Formula; Symmetry; System; Method; Remark; Total spin moment per cell [μB]; Largest local spin magnetic moment μ_spin [μB]
CdZn2S3; P63mc; Au substituting for Zn (site 2 of 2), 1 in 16; DFT-PBEsol; doubtful: the moment doesn't fit the electron count, so bands are partly filled on this k-mesh; 0.556; 0.130